Calculated properties

## dissociation of adsorbed H₂ into 2 adsorbed H on Rh(111) precovered with 2.5 N,N'-dimethylacetamidinate per nm², 1.57 nm² cell, Me-amd: N,N'-dimethylacetamidinate
rev-vdW-DF2 results
remark: not checked against measurements; it may split as it lands
surface reaction energy ΔE, each adsorbate in its own cell: -0.66 eV

## Si(100)-(2×1), with one Cl on each dimer atom, etch step (*O)2(*SiCl)SiCl → the surface without it + SiCl2(g) (SiCl2 leaving, with its neighbour's Cl; O inserted in two of its back bonds), 1.18 nm² cell
RPBE//r2SCAN+rVV10 results
remark: r2SCAN+rVV10 missed its lab check on desorption; for the first to leave a perfect terrace; other bonds change too
reaction energy E_rxn with the separated products as the final state: 2.11 eV

## SiH₃CH₃* → CH₃* + SiH₃* on tetragonal MoSi₂(112) (Si-terminated) with 1.8 C₆H₆/nm² preadsorbed, cell cross-section 1.65 nm^2
optB88-vdW//rev-vdW-DF2 results
remark: not checked against measurements; an adsorbed state may be short-lived
surface reaction energy ΔE, each adsorbate in its own cell: -0.53 eV

## Si₃H₈* → SiH₃SiH₂SiH₂* + H* on Ni/Si-terminated NiSi(111) with 8.6 preadsorbed CO per nm², cell cross-section 1.16 nm^2
optB88-vdW//rev-vdW-DF2 results
remark: not checked against measurements; the surface itself rearranges; the layer rearranges into a higher form than its reference, and a lower one may exist
surface reaction energy ΔE, each adsorbate in its own cell: -0.42 eV